According to MS2, ordered RhAl$_{0.5}$Ga$_{0.5}$ in Fm$\bar{3}$m, #225 (1 + 1 superlattice) has a calculated bandgap of 0.00 eV. At the r2SCAN level, ordered Mg$_{0.5}$Cd$_{0.5}$Te in Pmmn, #59 (2 + 2 superlattice) shows an optical reflectance for 589 nm light of 36.89 %, a refractive index at 589 nm of 4.040, an extinction coefficient at 589 nm of 0.450, a refractive index at 193 nm of 1.678 and an extinction coefficient at 193 nm of 2.353. At the r2SCAN level, AgPt$_{2}$ in P$\bar{3}$m1, #164 shows a V/N of 15.8 Å3/atom. According to r²SCAN+SOC, AlV$_{4}$W in F$\bar{4}$3m, #216 has a V/N of 14.0 Å3/atom. At the vdW-DF3-opt1 level, ordered Mo$_{1.5}$W$_{1.5}$Si in R32, #155 (1 + 1 superlattice) shows a V/N of 14.7 Å3/atom. At the PET-MAD-S 1.6 (machine-learned potential) level, Pd$_{2}$Zr$_{2}$Hf$_{2}$AgMg in P4mm, #99 (3 + 3 superlattice) shows a V/N of 19.6 Å3/atom. According to MS-PBEl, Ga$_{2}$RuNiSc$_{2}$ in Pmma, #51 (1 + 1 superlattice) has a calculated bandgap of 0.00 eV. At the HSE06 level, Fe6SiGe in P-4m2 (2 + 2 superlattice) (remark: doubtful) shows a formation energy from the elements of -0.16 eV atom⁻¹. According to SevenNet-0 (machine-learned potential), Zr4TeSe in C2/m has a B$_{0}$ of 99 GPa. At the rev-vdW-DF2 level, GeSe$_{2}$ (germanium(IV) selenide) in P2$_{1}$/c, #14 shows a formation energy from the elements of -0.21 eV atom⁻¹. In experiments on GeSe2 (phase not stated), the formation enthalpy is -90 kJ/mol (298 K). According to vdW-DF2, CoTiB$_{3}$ in Cmcm, #63 has a DOS within ~0.4 eV of E$_{F}$ of 0.347 states/eV per atom. According to r2SCAN, ordered Sn$_{0.5}$Ge$_{0.5}$O$_{2}$ in Cmmm, #65 has an electron band mass of 0.22 m₀. At the PBEsol level, Bi$_{2}$HgAgSr$_{2}$ in P3m1, #156 (2 + 2 superlattice) shows a Debye temperature from elastic constants of 149.9 K. At the HSE06 level, Ta4Nb2Mo3W3 in R-3m (1 + 1 superlattice) shows a calculated bandgap of 0.00 eV. According to r2SCAN, ZnCo$_{4}$Fe$_{2}$Si in P4/mmm, #123 (1 + 1 superlattice) has a net magnetic moment μ of 1.28 μB per atom. According to PBEsol, ordered AlAs$_{0.5}$P$_{0.5}$ in P$\bar{6}$m2, #187 (3 + 3 superlattice) has a formation energy from the elements of -0.33 eV atom⁻¹. According to optB88-vdW, NbGaSrBaO$_{6}$ in F$\bar{4}$3m, #216 (1 + 1 superlattice) (remark: doubtful: it includes the strain energy of another functional's geometry) has a formation energy from the elements of -3.14 eV atom⁻¹. At the r²SCAN-L level, AgYGe in P6$_{3}$/mmc, #194 shows a calculated bandgap of 0.00 eV. According to PBEsol, LiBaAs in Cmcm, #63 has a formation energy from the elements of -0.78 eV atom⁻¹. According to PBEsol, Cu$_{3}$YP$_{2}$ in P$\bar{3}$m1, #164 has a V/N of 14.4 Å3/atom. According to SevenNet-l3i5 (machine-learned potential), V2SnSb in Pmmm (1 + 1 superlattice) has a B$_{0}$ of 118 GPa. According to PET-OMat-S (machine-learned potential), a sheet of MnSeTe (remark: doubtful: it includes the strain energy of another functional's geometry) has a formation energy from the elements of -0.36 eV atom⁻¹. According to PBEsol, GaFe$_{2}$Ge in Fm$\bar{3}$m, #225 has a crystallographic density D$_{x}$ of 9.048 g/cm3, a mean nearest-neighbour (NN) spacing of 2.474 Å, a unit cell dimension a of 5.713 Å and an average bond length from Fe to its 8 closest atoms of 2.474 Å. According to PBEsol+DMFT, MoPt2-type Pt$_{2}$V has a highest long-lived on-site d-electron moment in the paramagnetic (PM) phase of 0.300 μ_B, a max. d-shell μ$_{inst}$ of 1.910 μ_B and a m*/m$_{band}$ of 1.263.